DFT results

Crystal; Space group; Case; Functional; Remark; Result; experiment
Mo((CH3)3CN)2(N(CH3)2)2 adsorbed on Mo(111); -; -; optB88-vdW//rev-vdW-DF2; "the same calculation in rev-vdW-DF2 missed its lab check; some starts fell apart, so it may be short-lived"; "adsorption energy (negative if bound) -4.68 eV; formation energy (against Mo(s), CH4(g), NH3(g) and H2(g)) 5.44 eV"; -
Pt2Si; I4/mmm; (211) face, outer planes as cut: Si/Pt/Pt/Si at depths of 0.0/0.4/1.3/1.7 Å, axes: 4.0 × 4.0 × 6.0 Å; r2SCAN+rVV10//rev-vdW-DF2; not checked against measurements; work function 4.7 eV; Pt2Si (I4/mmm): work function 5.6 eV
the reaction SiI2N(C(CH3)(NCH3))(CH3)* → SiIN(C(CH3)(NCH3))(CH3)* + I* on Si-terminated CoSi2(111); -; -; r2SCAN+rVV10//rev-vdW-DF2; the same calculation in rev-vdW-DF2 missed its lab check; activation barrier from the adsorbed reactant 0.15 eV; -
gas-phase dissociative electron attachment e⁻ + Te(NHMe)2 → Te(NHMe) + NHMe⁻; -; -; ωB97M-V//ωB97X-D3(BJ); not checked against measurements; thermochemical threshold energy at 0 K 1.62 eV; -
Al3Sc; Pm-3m; F at a vacancy trap on the Sc sublattice, F coordinated by 3 Al; r2SCAN; rough, from a coarse k-mesh; relaxation volume 1.4 Å³; -
hydrogenated amorphous silicon carbonitride (SiCN:H) with 39% H (modelled as Si36N22C28H54); -; reaction Si-H + NH3 → Si-NH2 + H2 of one molecule with one Si-H bond, lowest found in a search over such bonds; r2SCAN on r2SCAN+rVV10 geometries; "the same calculation in r2SCAN+rVV10 missed its lab check on reaction energies; the glass is a bond-switching model"; reaction energy (from the free gas and the empty glass, with the by-product removed to the gas, negative if favourable) -0.55 eV; -
monoclinic ZrO2; P21/c; Ru on Zr's site, net spin 3 μB at charge +1 and 2 μB at charge 0; DD-r2SCAN + one-dimensional multiphonon theory with HSE06 coupling; "the host also self-traps holes; such values missed their lab check badly, and real capture can be far faster"; direct multiphonon capture cross-section at 300 K (hole capture at charge 0) 2.6e-21 cm²; -
GaInO4Zn; R3m; Li_Ga defect, ordered cell, q = -2, no phonon-electron scattering, n_def = 1e20 cm⁻³, isotropic average; PBEsol (partly with r2SCAN force constants) + T-matrix and Boltzmann transport; "the same calculation in r2SCAN missed its lab check on dopants that give free carriers; the defect's scattering is probably a little low; the real, disordered material conducts heat much less well; probably a little high, from the phonon mesh"; "reduction of the lattice thermal conductivity at 300 K 14 %; added thermal resistivity at 300 K 7.1 m K/kW"; -
gaseous HCOOMe⁺; -; doublet, cation of: methyl formate; ωB97X-D3(BJ); -; "zero-point energy 1.654 eV; lowest harmonic wavenumber 98 cm-1; highest harmonic wavenumber 3250 cm-1"; -
zinc-blende BP; F-43m; Ru on B's site, charge +1; PBEsol; from a small supercell, whose images affect the defect strongly; "distance from Ru to P (the 4 nearest P) 2.18 Å; stretching force constant between Ru and P (the 4 nearest P) 17.1 eV/Å²"; -
amorphous Ga2O3; -; "O atom (neighbours Ga at 1.88 Å (which has 5 O), Ga at 1.94 Å (5 O), Ga at 2.00 Å (4 O), Ga at 2.22 Å (5 O); 2.22 Å from the defect) at an O vacancy (charge +1; the missing O was bonded to 3 Ga; nearest metals Ga at 1.7 Å, Ga at 1.9 Å, Ga at 2.4 Å, Ga at 3.3 Å and Ga at 3.6 Å)"; r2SCAN; "a learned potential made the glass; this form is never the stable one in HSE06"; "net s spin on the atom (in its PAW sphere) 0.009 electrons; net p spin on the atom (in its PAW sphere) 0.048 electrons"; -
reaction 1/2 [RuF5]2(g) + 9/2 SiH3Cl(g) → RuSi(s) + 5/4 SiF4(g) + 9/4 SiCl2(g) + 27/4 H2(g); -; -; optB88-vdW//rev-vdW-DF2; this method missed its lab check, putting depositions too far uphill; "electronic reaction energy -7.93 eV; reaction free energy with each gas at 1 bar (200 °C) -11.15 eV; reaction free energy with each gas at 1 bar (300 °C) -11.74 eV; reaction free energy with each gas at 1 bar (400 °C) -12.35 eV"; -